{"formula": "SrHgCl6", "sg": "P-1", "xc": "r²SCAN+rVV10", "abs(C_Q) for Hg [MHz]": 440, "max. NQR freq. (Hg) [MHz]": 225}
{"formula": "CaIr4Sn6", "sg": "I-42m", "xc": "DFT-r2SCAN", "abs(C_Q) for Ir [MHz]": 126, "max. NQR freq. (Ir) [MHz]": 69.7}
{"formula": "BiIrS", "sg": "P213", "xc": "DFT-r2SCAN", "abs(C_Q) for Ir [MHz]": 38.6, "max. NQR freq. (Ir) [MHz]": 19.3}
{"formula": "La2MnIr3Si4", "sg": "P-4m2", "xc": "DFT-r2SCAN", "abs(C_Q) for Mn [MHz]": 5.32, "max. NQR freq. (Mn) [MHz]": 1.50}
{"formula": "Ca2AuSn", "sg": "P4/mmm", "xc": "DFT-r2SCAN", "abs(C_Q) for Au [MHz]": 33.3, "max. NQR freq. (Au) [MHz]": 16.6}
{"formula": "TiIrAuZn", "sg": "P4mm", "xc": "DFT-r2SCAN", "abs(C_Q) for Ir [MHz]": 32.2, "max. NQR freq. (Ir) [MHz]": 16.1, "V_zz at the Au nucleus [×10²¹ V/m²]": -3.47, "EFG asymmetry parameter η at the Au site": 0.00, "abs(C_Q) for Au [MHz]": 45.9, "max. NQR freq. (Au) [MHz]": 23.0}
{"formula": "ScAuGaAl", "sg": "Pmmm", "xc": "DFT-r2SCAN", "abs(C_Q) for Au [MHz]": 77.1, "max. NQR freq. (Au) [MHz]": 39.5}
{"formula": "CsHgAlF6", "sg": "Imma", "xc": "DFT-r2SCAN", "abs(C_Q) for Hg [MHz]": 163, "max. NQR freq. (Hg) [MHz]": 89.8}